According to PBEsol ΔSCF on r2SCAN+rVV10 geometries, a surface Ir atom (bonded to 9 Ir, and to Cl of the adsorbate; 1.2 Å below the adsorbate-free surface's top heavy atom) beside intact adsorbed Si2Cl6 on Ir(111) with one fcc-bound O atom per four top-layer Ir atoms (2×2 periodicity) (coverage 0.98 per nm²) (remark: its lab check passed, but had no case like this; at best metastable, as a reacted form is lower) has a core-level Ir 4f7/2 binding energy (from the Fermi level, calibrated to one measured line) of 60.25 eV and a core-level Ir 4f7/2 binding-energy shift (relative to the substrate's own line) of -0.56 eV.